I4/mmm Hf3Te2(001) on Pnnm Pd2B(010)
functional: r²SCAN+rVV10
ideal work of separation: 0.949 J m-2
closest atomic contact across the interface: 2.63 angstrom
ΔΦ (Hf3Te2 relative to Pd2B): -0.567 eV

monoclinic CuAl(001) deposited on Pu2C3-type Y2C3(100)
functional: r²SCAN+rVV10
ideal work of separation: 2.79 J m-2
closest atomic contact across the interface: 2.12 angstrom
ΔΦ (CuAl relative to Y2C3): 1.59 eV

P-3m1 Tm2O2S(0001) on R-3c Al2O3(0001)
functional: r²SCAN+rVV10
ideal work of separation: 1.34 J m-2
closest atomic contact across the interface: 1.80 angstrom
interface dipole potential: 1.50 eV

hexagonal Ti2AlC(0001) deposited on tetragonal TlAlF4(001)
functional: r²SCAN+rVV10
remark: this method failed a lab check: work of separation
ideal work of separation: 0.520 J m-2

rhombohedral CaMgC2O6(10-14) deposited on tetragonal SnO2(100)
functional: r²SCAN+rVV10
ideal work of separation: 1.06 J m-2
closest atomic contact across the interface: 2.03 angstrom
interface dipole potential: -1.19 eV

Sb(0001) coating on ZrO2(−111) (baddeleyite structure)
functional: r²SCAN+rVV10
remark: this method failed a lab check: a work of adhesion's change between two substrates
ideal work of separation: 0.430 J m-2
work of adhesion (limited to the metal's work of cohesion): 0.432 J m-2
Young's contact angle: 64.1 deg

R-3m Ge4As2Te7(0001) on F-43m GaAs(110), fit 3
functional: r²SCAN+rVV10
ideal work of separation: 0.235 J m-2
closest atomic contact across the interface: 3.56 angstrom

bct In(001) deposited on cubic TbHg(100)
functional: r²SCAN+rVV10
ideal work of separation: 2.28 J m-2
closest atomic contact across the interface: 3.18 angstrom
ΔΦ (In relative to TbHg): 0.602 eV

tetragonal InGaAs2(100) [zincblende (110)] deposited on cubic PbTe(110), fit 3
functional: r²SCAN+rVV10
ideal work of separation: 0.463 J m-2
closest atomic contact across the interface: 2.65 angstrom
interface dipole potential: 0.354 eV

Pmn21 Ag3PS4(110) on Pna21 MgGeN2(100)
functional: r²SCAN+rVV10
ideal work of separation: 0.987 J m-2
closest atomic contact across the interface: 2.16 angstrom
interface dipole potential: 0.642 eV

CsCl-type ErMg(100) deposited on cubic LaCd(100)
functional: r²SCAN+rVV10
ideal work of separation: 2.22 J m-2
closest atomic contact across the interface: 2.89 angstrom
ΔΦ (ErMg relative to LaCd): -0.835 eV

hexagonal Hf(0001) deposited on TiSi2(001) (Fddd)
functional: r²SCAN+rVV10
ideal work of separation: 4.03 J m-2
closest atomic contact across the interface: 2.54 angstrom
ΔΦ (Hf relative to TiSi2): 1.01 eV

tetragonal BaMoO4(112) deposited on rhombohedral Sb2TeSe2(0001)
functional: r²SCAN+rVV10
ideal work of separation: 0.366 J m-2
closest atomic contact across the interface: 2.91 angstrom
interface dipole potential: 0.293 eV

tetragonal NbAs(101) deposited on orthorhombic SrCaSn(101)
functional: r²SCAN+rVV10
remark: this method failed a lab check: work of separation
ideal work of separation: 1.91 J m-2

cubic Mg2Ge(110) deposited on orthorhombic Sb2S3(100), fit 2
functional: r²SCAN+rVV10
ideal work of separation: 0.794 J m-2
closest atomic contact across the interface: 2.33 angstrom
interface dipole potential: -0.753 eV

R-3m RbSmSe2(10-14) on Pnma BaBr2(001)
functional: r²SCAN+rVV10
ideal work of separation: 0.417 J m-2
closest atomic contact across the interface: 3.07 angstrom
interface dipole potential: -0.273 eV

face-centered cubic Au(110) deposited on wurtz-stannite Cu2MgSiSe4(110), fit 3
functional: r²SCAN+rVV10
remark: this method failed a lab check: work of separation
ideal work of separation: 0.914 J m-2

cubic SrTe(100) deposited on TiO2(100) (P4_2/mnm)
functional: r²SCAN+rVV10
ideal work of separation: 0.709 J m-2
closest atomic contact across the interface: 2.45 angstrom
interface dipole potential: -1.02 eV

hexagonal C(0001) deposited on trigonal SrGeTeO6(11-22)
functional: r²SCAN+rVV10
remark: this method failed a lab check: work of separation
ideal work of separation: 0.240 J m-2

P63/mmc Ti2AlC(0001) on F-43m SiC(111)A, fit 2
functional: r²SCAN+rVV10
remark: this method failed a lab check: work of separation
ideal work of separation: 5.38 J m-2

P63/mmc V2AlC(0001) on P63/mmc Ru(0001), fit 2
functional: r²SCAN+rVV10
ideal work of separation: 6.10 J m-2
closest atomic contact across the interface: 2.31 angstrom
ΔΦ (V2AlC relative to Ru): -0.131 eV

hexagonal Mg(0001) deposited on monoclinic Ba2ZnO3(001), fit 2
functional: r²SCAN+rVV10
remark: this method failed a lab check: work of separation
ideal work of separation: 0.837 J m-2

fcc Cu(100) deposited on L12 NbRh3(110), fit 3
functional: r²SCAN+rVV10
ideal work of separation: 3.46 J m-2
closest atomic contact across the interface: 2.35 angstrom
ΔΦ (Cu relative to NbRh3): 0.293 eV

C2/m CuAl(001) on P4mm BaTiO3(100)
functional: r²SCAN+rVV10
remark: this method failed a lab check: work of separation
ideal work of separation: 2.32 J m-2